Computed values

We ran r²SCAN on BiPdSr (Pnma) and found that its rms group velocity of electrons at the Fermi energy is 4.27 10⁵ m/s and its intermediate-to-minimum plasma frequency ratio is 1.2.

We ran r²SCAN on Ga$_{2}$Cu$_{5}$Nb$_{6}$ (P2$_{1}$2$_{1}$2$_{1}$) and found that its rms group velocity of electrons at the Fermi energy is 1.23 10⁵ m/s.

We ran r²SCAN on ScY$_{3}$CaSi$_{3}$ (P$\bar{3}$1m) and found that its rms group velocity of electrons at the Fermi energy is 1.60 10⁵ m/s.

We ran r²SCAN on Sn$_{3}$In$_{2}$Rh$_{6}$B$_{2}$ (P$\bar{6}$2m) and found that its rms group velocity of electrons at the Fermi energy is 5.21 10⁵ m/s.

When Hf5Tc2Ni3Sb5 (C2) is calculated with r²SCAN, the rms group velocity of electrons at the Fermi energy is 1.39 10⁵ m/s.

We ran r²SCAN on K4MgGa5 (Imm2) and found that its rms group velocity of electrons at the Fermi energy is 2.58 10⁵ m/s and its intermediate-to-minimum plasma frequency ratio is 1.2.

We ran r²SCAN on RuY$_{3}$ (Pnma) and found that its rms group velocity of electrons at the Fermi energy is 2.34 10⁵ m/s.

When MgZr3Fe8 (R3m) is calculated with r²SCAN, the rms group velocity of electrons at the Fermi energy is 2.84 10⁵ m/s and the difference in squared plasma frequency (majority spin minus minority spin) is 3.1 eV².